Calculated properties

[G0W0@ωB97X-D3(BJ)//ωB97X-D3(BJ)] gaseous Pt(OH)(hfac), name: (hexafluoroacetylacetonato)(hydroxo)platinum (remark: not checked against measurements): E_B of occupied level 19 (numbered from the HOMO, degenerate levels grouped) = 18.4 eV, E_B of occupied level 20 (numbered from the HOMO, degenerate levels grouped) = 19.1 eV, E_B of occupied level 21 (numbered from the HOMO, degenerate levels grouped) = 19.4 eV, E_B of occupied level 22 (numbered from the HOMO, degenerate levels grouped) = 20.9 eV, E_B of occupied level 23 (numbered from the HOMO, degenerate levels grouped) = 21.6 eV, E_B of occupied level 24 (numbered from the HOMO, degenerate levels grouped) = 22.6 eV
[G0W0@ωB97X-D3(BJ)//ωB97X-D3(BJ)] gaseous Mn(MeCp), name: (methylcyclopentadienyl)manganese (remark: not checked against measurements): E_B of occupied level 19 (numbered from the HOMO, degenerate levels grouped) = 14.6 eV, E_B of occupied level 20 (numbered from the HOMO, degenerate levels grouped) = 16.7 eV, E_B of occupied level 21 (numbered from the HOMO, degenerate levels grouped) = 17.6 eV, E_B of occupied level 22 (numbered from the HOMO, degenerate levels grouped) = 18.0 eV, E_B of occupied level 23 (numbered from the HOMO, degenerate levels grouped) = 21.3 eV, E_B of occupied level 24 (numbered from the HOMO, degenerate levels grouped) = 22.3 eV
[G0W0@ωB97X-D3(BJ)//ωB97X-D3(BJ)] gaseous SF4Br, name: bromotetrafluorosulfur (remark: not checked against measurements; a species has a lower, rearranged form): E_B of occupied level 19 (numbered from the HOMO, degenerate levels grouped) = 37.3 eV, E_B of occupied level 20 (numbered from the HOMO, degenerate levels grouped) = 38.3 eV, E_B of occupied level 21 (numbered from the HOMO, degenerate levels grouped) = 40.0 eV
[G0W0@ωB97X-D3(BJ)//ωB97X-D3(BJ)] gaseous Ru(PhEt)(cod), name: (1,5-cyclooctadiene)(ethylbenzene)ruthenium (remark: not checked against measurements): E_B of occupied level 19 (numbered from the HOMO, degenerate levels grouped) = 15.7 eV, E_B of occupied level 20 (numbered from the HOMO, degenerate levels grouped) = 15.8 eV, E_B of occupied level 21 (numbered from the HOMO, degenerate levels grouped) = 16.4 eV, E_B of occupied level 22 (numbered from the HOMO, degenerate levels grouped) = 17.3 eV, E_B of occupied level 23 (numbered from the HOMO, degenerate levels grouped) = 17.5 eV, E_B of occupied level 24 (numbered from the HOMO, degenerate levels grouped) = 18.7 eV
[G0W0@ωB97X-D3(BJ)//ωB97X-D3(BJ)] gaseous ZrPh(OMe)3, name: trimethoxo(phenyl)zirconium (remark: not checked against measurements): E_B of occupied level 19 (numbered from the HOMO, degenerate levels grouped) = 22.8 eV, E_B of occupied level 20 (numbered from the HOMO, degenerate levels grouped) = 25.7 eV, E_B of occupied level 21 (numbered from the HOMO, degenerate levels grouped) = 29.9 eV, E_B of occupied level 22 (numbered from the HOMO, degenerate levels grouped) = 36.9 eV